Simulation summary

PET-MAD-S 1.6+D3(BJ) (machine-learned potential) run on CuPt-ordered In₂PAs(112̄0) surface (space group R3m), film 8.5 angstroms in thickness finished: surface energy γ = 0.76 J m-2
DFT-HSE06 run on ilmenite NaSbO₃(112̄0) surface (space group R3̄), film 10.7 angstroms in thickness finished: electron affinity (EA) = 4.44 eV